Crystal; Space group; Method; Calculated smallest direct gap [eV]
rhombohedral Ga2Al2P3Sb; R3m; PBE0; 1.218